Simulation summary

- gaseous bis(tert-butylimido)bis(dimethylamido)molybdenum (Mo(NtBu)2(NMe2)2), C atom (bonded to 3 H and C; one of 6 alike), isolated gas-phase molecule: PBEsol ΔSCF on r2SCAN+rVV10 geometries (remark: its lab check passed, but lacked some of these elements) carbon 1s ionisation energy referred to the vacuum level and calibrated against one measured line 289.91 eV, C 1s BE shift from C with 4 bonded H neighbors in CH4 vapor -0.93 eV
- bare Mo(110), C atom (bonded to H, 2 C and Ru, and to Mo of the surface; C-C 1.42 to 1.51 Å, C-Ru 2.23 Å, C-surface Mo 2.19 Å) of intact adsorbed (benzene)(1,3-cyclohexadiene)ruthenium, coverage 0.89 per nm²: RPBE ΔSCF on r2SCAN+rVV10 geometries (remark: its lab check passed, but had no case like this; partly dissociated, with a bond stretched by over 18%) C 1s core-electron binding energy (CEBE) from EF on a scale anchored to one measured line 284.84 eV
- hydroxylated (0001) slab of wurtzite ZnO (bridging OH: 5.6 nm⁻²), C atom (in C5H7O2; bonded to O and 2 C; one of 2 alike) of reacted acetylacetone (enol) (split into C5H7O2 (on Zn) and H (on O)), θ = 0.92 nm⁻²: HSE06 ΔSCF on r2SCAN+rVV10 geometries (remark: the slab has an unscreened polarization field; the slab's own field lowers the top's lines by roughly 0.2 eV against the substrate's; other products may be lower; less sure, as electrons probably drifted into a level that the hole pulls down) C 1s binding energy (referenced to the vacuum level of the adsorbate-free surface, calibrated to one measured line) 290.71 eV
- adsorbate-free W(110), C atom (bonded to 2 H and 2 C; one of 2 alike) of intact adsorbed BuOH, θ = 0.88 nm⁻²: RPBE ΔSCF on r2SCAN+rVV10 geometries (remark: its lab check passed, but had no case like this) C 1s core-electron binding energy (CEBE) from EF on a scale anchored to one measured line 285.08 eV
- amorphous HfO2 with 6.7 OH groups/nm², C atom (bonded to 3 H and N; one of 2 alike) of intact adsorbed HNMe2, θ = 0.84 nm⁻²: PBEsol ΔSCF on r2SCAN+rVV10 geometries (remark: its lab check passed, but had no case like this; one small patch, and a learned potential made the glass) C 1s binding energy (referenced to the vacuum level of the adsorbate-free surface, calibrated to one measured line) 290.68 eV
- AlN(0001) with NH3 adsorbed on a quarter of the first-layer Al atoms and NH2 on all the others, C atom (bonded to 3 H and C; one of 2 alike) of intact adsorbed AlMe2(OiPr), θ = 1.00 nm⁻²: HSE06 ΔSCF on r2SCAN+rVV10 geometries (remark: its lab check passed, but had no case like this; the slab has an unscreened polarization field; the slab's own field lowers the top's lines by roughly 0.55 eV against the substrate's) C 1s binding energy (referenced to the vacuum level of the adsorbate-free surface, calibrated to one measured line) 288.83 eV
- α-cristobalite SiO2(101) with 4.9 single silanols per nm², C atom (in a molecule with no bond to the surface; bonded to H, O and C) of intact adsorbed MeCHO, coverage 0.61 per nm²: HSE06 ΔSCF on r2SCAN+rVV10 geometries (remark: its lab check passed, but had no case like this; at best metastable, as a reacted form is lower; less sure, as electrons probably drifted into a level that the hole pulls down) C 1s binding energy (referenced to the vacuum level of the adsorbate-free surface, calibrated to one measured line) 294.52 eV
- Ir(111)-(2×2) with 0.25 ML of O in fcc sites, C atom (bonded to 3 H and C; one of 3 alike) of intact adsorbed GaEt3, θ = 0.98 nm⁻²: r2SCAN ΔSCF on r2SCAN+rVV10 geometries (remark: its lab check passed, but had no case like this; at best metastable, as a reacted form is lower) C 1s core-electron binding energy (CEBE) from EF on a scale anchored to one measured line 283.35 eV